First-principles data

Q: What does DFT (r2SCAN) give for a Si dangling bond (backed by three C) near the interface of SiO2 on the polar faces of 4H-SiC (0.8 Å into the 4H-SiC from interface 1, the Si face, (0001), of 4H-SiC against SiO2, total charge 0, reaction: Si• + HF → Si-F + H) (remark: one path at one site in one model; the released atom ends up bonded, not free; more than one step, with one saddle converged; not checked against measurements)?
A: The Ea,fwd is 1.16 eV and the Ea,rev is 2.94 eV.

Task: estimate the hybrid DFT (HSE06) result for a Si dangling bond (backed by two Si and one Ge, a centre of the Pb family) near the interface of SiO2 on Si0.75Ge0.25(001) with the in-plane lattice parameter of the Si0.75Ge0.25 fixed to that of Si (0.9 Å into the Si0.75Ge0.25 from interface 1, total charge -1, reaction: Si-H + H in a bond of the channel → bare Si + H2) (remark: one path at one site in one model; the bonds that change differ from those named; this method missed its lab check).
Answer: Ea,fwd 0.93 eV

Q: What does DFT (r2SCAN) give for a Si•(O₂Si) dangling bond near the Si(001)/SiO2 boundary in interface model 2 (0.9 Å into the amorphous SiO2 from interface 1, total charge 0, reaction: Si-H + HF → Si-F + H2) (remark: one path at one site in one model; the reactants have a lower arrangement; not checked against measurements)?
A: The Ea,fwd is 1.14 eV and the energy of the final state relative to the initial state is -1.46 eV.

Q: What does HISS give for an O vacancy near the interface of amorphous SiO2 on amorphous InGaZnO4 (3.1 Å into the amorphous InGaZnO4 from interface 2, total charge +2, reaction: H in the O vacancy + H on a nearby anion → the vacancy + H2) (remark: one path at one site in one model; the H2 is bound to the site; the reactants have a lower arrangement; not checked against measurements)?
A: The Ea,fwd is 1.18 eV.